* transition state of the gas-phase silylation Ru(CH2CHCH2)2(cod) + SiH4 → Ru(CH2CHCH2)(SiH3)(cod) + CH3CHCH2, singlet path; cod: 1,5-cyclooctadiene: ωB97X-D3(BJ) breaking Ru–C bond length 2.25 Å, Ru–C Mayer BO (bond being broken) 0.75, breaking H–Si bond length 1.78 Å, H–Si Mayer BO (bond being broken) 0.34, r(Ru–Si) for the bond being formed 2.45 Å, Mayer bond order (MBO) of the Ru–Si bond being formed 0.70